Computed values

## amorphous Hf<sub>20.5</sub>La<sub>11.5</sub>Y<sub>3.9</sub>O<sub>64.1</sub>
r²SCAN results
remark: a learned potential made the glass
static dielectric constant: 21.8

## amorphous Hf59Al41 oxide
r²SCAN results
remark: a learned potential made the glass
static dielectric constant: 17.3

## amorphous germanium-arsenic-selenium (13 at.% Ge, 31 at.% As and 56 at.% Se)
r²SCAN results
remark: a learned potential made the glass
static dielectric constant: 10.2

## amorphous Hf<sub>13.4</sub>Sc<sub>13.4</sub>Al<sub>10.4</sub>O<sub>62.7</sub>
r²SCAN results
remark: a learned potential made the glass
static dielectric constant: 16.1